crystal  space group  case  theory  ΔHf [eV atom⁻¹]
SnGeTeSe  Pmc21  -  optB86b-vdW  -0.3
tetragonal SnIn₂CdAs₄  I4̄2m  -  HSE06+D3  -0.2
rhombohedral H₇ONGe₂I₆  R3  -  r2SCAN+rVV10  -0.5
tetragonal Cu₁₅Sb₄BTe₂₀  P4̄  -  DFT-r2SCAN  -0.1
monoclinic CuP₁₅  P2₁/c  no spin  DFT-r2SCAN  0.0
hexagonal GaTi₄Ge  P6̄m2  -  revTPSS  -0.6
Hf4Ir7Ge6  Im-3m  -  DFT-r2SCAN  -0.8
thortveitite-type In₂Ge₂O₇  -  -  r2SCAN+rVV10  -1.9
Ca3V2H4Si2O8  P-1  -  DFT-r2SCAN  -2.2
cubic NbLuBa₂O₆  Fm3̄m  -  DFT-HSE06  -3.2
orthorhombic BaB₂O₄  Aea2  -  r2SCAN+rVV10  -2.9
CsBa2La4Al3Ti2Ta2O22  P21/c  -  DFT-r2SCAN  -3.4